DFT results

At the TASK level, C on O's site with added H near the interface of amorphous SiO2 on amorphous InGaZnO4 (1.7 Å into the amorphous InGaZnO4 from interface 1) (remark: one site in one model; the passivant doesn't stay bonded at the defect; a nearby site is lower; a lower state of another sort isn't counted; includes a wider rearrangement of the stack; an unsure charge correction; its depth differs with its charge; the same calculation in HSE06 missed its lab check) shows an Et − Ev (+7/-1), a-InGaZnO4 of 1.74 eV.

According to HISS, O vacancy with added Cl near the amorphous HfO2/amorphous InGaZnO4 interface (a-HfO2 side of interface 1, d = 5.7 Å) (remark: one site in one model; a metastable level in HSE06; the defect moves or rebonds away from this site; includes a wider rearrangement of the stack; the same calculation in HSE06 missed its lab check) has an Et − Ev (+2/+1), a-InGaZnO4 of 1.75 eV.